First-principles data

Q: What does G0W0 from PBEsol give for Fe2CoB2 in Cmmm, No. 65?
A: The electron lifetime at 2 eV (G0W0 on PBEsol) is 2.5 fs, the electron λ_inel (2 eV, G₀W₀ on PBEsol) is 1.0 nm, the electron λ_inel (5 eV, G₀W₀ on PBEsol) is 0.8 nm, the quasihole lifetime at 2 eV from one-shot GW on top of PBEsol is 2.7 fs, the PBEsol+G₀W₀ inelastic mean free path (IMFP) of 2 eV holes is 0.5 nm and the majority-to-minority electron IMFP ratio λ↑/λ↓ at 2 eV from G₀W₀ with a PBEsol starting point is 4.4.

Task: estimate the G0W0 from PBEsol result for TiCo7 in Fm-3m, No. 225.
Answer: electron lifetime at 2 eV (G0W0 on PBEsol) 4.2 fs, electron λ_inel (2 eV, G₀W₀ on PBEsol) 1.0 nm, electron λ_inel (5 eV, G₀W₀ on PBEsol) 1.0 nm, quasihole lifetime at 2 eV from one-shot GW on top of PBEsol 2.2 fs, PBEsol+G₀W₀ inelastic mean free path (IMFP) of 2 eV holes 0.5 nm and majority-to-minority electron IMFP ratio λ↑/λ↓ at 2 eV from G₀W₀ with a PBEsol starting point 3.7